With DFT-r2SCAN, we obtain for Mn5Sb in No. 65 a cell volume per atom of 15.7 Å³ per atom.
Calculations on IrGaAl in No. 62 with DFT-r2SCAN yield an abs(CQ) for Al of 6.25 MHz and a highest pure quadrupole resonance frequency of aluminum of 1.84 MHz.
With DFT-r2SCAN, we obtain for Pd8AuBi2 in No. 44 a DOS at the Fermi level (SOC included) of 0.54 per eV per atom.
Calculations on Pd8TeSe2 in No. 12 with DFT-r2SCAN yield a 450 nm reflectance of 46 %, a 550 nm reflectance of 52 %, a 633 nm reflectance of 55 % and a 650 nm reflectance of 56 %.